First-principles data

Within r2SCAN+rVV10, an anatase TiO2 supercell of 16 formula units with 1 Al and 1 Sb substituting for Ti (lowest-energy atomic arrangement found, Pmm2 after optimization at zero stress) (remark: not checked against measurements) is found to have an average length of the bonds to titanium of 1.944 Å, a minimum Ti bond distance d_min of 1.886 Å, a Ti-site ECoN of 5.9, a maximum displacement of titanium atoms from their ideal sites of 0.09 Å, an average length of the bonds to aluminum of 1.910 Å and a minimum Al bond distance d_min of 1.900 Å. a SrTiO3-based perovskite alloy with 6 La on the Sr sublattice and 6 Al on the Ti sublattice per 8 formula units (one quasi-random cell, stress-free, space group Ama2) was studied in r2SCAN+rVV10 (remark: not checked against measurements), where its average length of the bonds to titanium equals 1.932 Å, its minimum Ti bond distance d_min equals 1.908 Å, its Ti-site ECoN equals 6, its maximum displacement of titanium atoms from their ideal sites equals 0.04 Å and its maximum displacement of oxygen atoms from their ideal sites equals 0.31 Å. Hf-doped rutile TiO2 (1 Hf replacing Ti in 16 formula units) (stress-free, space group Fmmm) was studied in r2SCAN+rVV10 (remark: not checked against measurements), where its average length of the bonds to titanium equals 1.957 Å, its minimum Ti bond distance d_min equals 1.927 Å, its Ti-site ECoN equals 6, its maximum displacement of titanium atoms from their ideal sites equals 0.05 Å, its average length of the bonds to hafnium equals 2.053 Å and its minimum Hf bond distance d_min equals 2.053 Å. rutile TiO2 with 1 Si for Ti in 8 formula units ((001) film at 0% biaxial strain, space group C2/m) was studied in r2SCAN+rVV10 (remark: not checked against measurements), where its average length of the bonds to titanium equals 1.944 Å, its minimum Ti bond distance d_min equals 1.873 Å, its Ti-site ECoN equals 5.8, its maximum displacement of titanium atoms from their ideal sites equals 0.15 Å, its average length of the bonds to silicon equals 1.807 Å and its minimum Si bond distance d_min equals 1.780 Å. anatase TiO2 with 1 Ca for Ti and 2 interstitial H in 8 formula units (lowest arrangement found, stress-free, space group P1) was studied in r2SCAN+rVV10 (remark: not checked against measurements), where its average length of the bonds to titanium equals 1.931 Å, its minimum Ti bond distance d_min equals 1.796 Å, its Ti-site ECoN equals 5.5, its maximum displacement of titanium atoms from their ideal sites equals 0.22 Å, its average length of the bonds to calcium equals 2.307 Å and its minimum Ca bond distance d_min equals 2.233 Å. α-PbO2-type TiO2 with 1 Ca substituted for Ti and 1 O vacancy per 12 formula units (most favorable arrangement found, P1 symmetry, no external stress) was studied in r2SCAN+rVV10 (remark: not checked against measurements; the α-PbO2-type cell is partly reconstructed; the α-PbO2-type cell's phonons weren't tested), where its average length of the bonds to titanium equals 1.922 Å, its Ti-site ECoN equals 5.2, its average length of the bonds to calcium equals 2.296 Å and its Ca-site ECoN equals 5.9. Within r2SCAN+rVV10, Y/Mo-substituted TiO2 with the α-PbO2 crystal structure (2 Ti-site Y and 1 Ti-site Mo per 8 f.u.) (most favorable arrangement found, P1 symmetry, no external stress) (remark: not checked against measurements; the α-PbO2-type cell is partly reconstructed; the α-PbO2-type cell's phonons weren't tested) is found to have an average length of the bonds to titanium of 1.932 Å, a Ti-site ECoN of 5.3, an average length of the bonds to molybdenum of 1.871 Å, a Mo-site ECoN of 5, an average length of the bonds to yttrium of 2.325 Å and an Y-site ECoN of 7.4. anatase TiO2 with 2 Sc for Ti and 2 interstitial H in 8 formula units (lowest arrangement found, stress-free, space group P-1) was studied in r2SCAN+rVV10 (remark: not checked against measurements), where its average length of the bonds to titanium equals 1.939 Å, its minimum Ti bond distance d_min equals 1.833 Å, its Ti-site ECoN equals 5.6, its maximum displacement of titanium atoms from their ideal sites equals 0.24 Å, its average length of the bonds to scandium equals 2.077 Å and its minimum Sc bond distance d_min equals 2.029 Å. Within r2SCAN+rVV10, rutile-phase TiO2 ((110)-oriented film under 0% biaxial strain, space group P42/mnm) (remark: not checked against measurements) is found to have an average length of the bonds to titanium of 1.954 Å, a minimum Ti bond distance d_min of 1.945 Å, a Ti-site ECoN of 6, a maximum displacement of titanium atoms from their ideal sites of 0.00 Å and a maximum displacement of oxygen atoms from their ideal sites of 0.00 Å. Within r2SCAN+rVV10, anatase TiO2 with 1 Gd for Ti and 1 Ta for Ti in 8 formula units (lowest arrangement found, stress-free, space group P1) (remark: not checked against measurements) is found to have an average length of the bonds to titanium of 1.938 Å, a minimum Ti bond distance d_min of 1.785 Å, a Ti-site ECoN of 5.7, a maximum displacement of titanium atoms from their ideal sites of 0.32 Å, an average length of the bonds to gadolinium of 2.242 Å and a minimum Gd bond distance d_min of 2.162 Å. anatase TiO2 co-doped with 1 Ca on Ti and 2 F on O sites per 8 formula units (most stable of the configurations tested, unstressed P-42m structure) was studied in r2SCAN+rVV10 (remark: not checked against measurements), where its average length of the bonds to titanium equals 1.920 Å, its Ti-site ECoN equals 5.6, its average length of the bonds to calcium equals 2.364 Å and its Ca-site ECoN equals 6. anatase TiO2 co-doped with 1 In on Ti and 1 F on O sites per 8 formula units (lowest arrangement found, stress-free, space group Cmm2) was studied in r2SCAN+rVV10 (remark: not checked against measurements), where its average length of the bonds to titanium equals 1.936 Å, its minimum Ti bond distance d_min equals 1.862 Å, its Ti-site ECoN equals 5.8, its maximum displacement of titanium atoms from their ideal sites equals 0.23 Å, its average length of the bonds to indium equals 2.140 Å and its minimum In bond distance d_min equals 2.041 Å. Within r2SCAN+rVV10, rutile TiO2 with 2 Y for Ti and 1 O vacancy in 8 formula units (lowest arrangement found, (001) film at +2% biaxial strain, space group Imm2) (remark: not checked against measurements) is found to have an average length of the bonds to titanium of 1.916 Å, a minimum Ti bond distance d_min of 1.760 Å, a Ti-site ECoN of 4.9, a maximum displacement of titanium atoms from their ideal sites of 0.48 Å, an average length of the bonds to yttrium of 2.246 Å and a minimum Y bond distance d_min of 2.199 Å. Within r2SCAN+rVV10, brookite-type TiO2 with 1 Zn on the Ti sublattice and 1 vacancy on the O sublattice per 8 formula units (most favorable arrangement found, P1 symmetry, no external stress) (remark: not checked against measurements; the brookite cell's phonons weren't tested) is found to have an average length of the bonds to titanium of 1.922 Å, a Ti-site ECoN of 5.3, an average length of the bonds to zinc of 1.942 Å and a Zn-site ECoN of 3.9. Within r2SCAN+rVV10, rutile-phase TiO2 ((111) thin film, in-plane strain 50% of that for lattice matching to RhO2, film space group C2/m) (remark: not checked against measurements; its symmetry isn't settled) is found to have an average length of the bonds to titanium of 1.949 Å, a minimum Ti bond distance d_min of 1.907 Å, a Ti-site ECoN of 6, a maximum displacement of titanium atoms from their ideal sites of 0.08 Å and a maximum displacement of oxygen atoms from their ideal sites of 0.01 Å. anatase TiO2 with 2 Er for Ti and 1 O vacancy in 12 formula units (lowest arrangement found, stress-free, space group P1) was studied in r2SCAN+rVV10 (remark: not checked against measurements), where its average length of the bonds to titanium equals 1.923 Å, its Ti-site ECoN equals 5.4, its average length of the bonds to erbium equals 2.186 Å and its Er-site ECoN equals 5.8.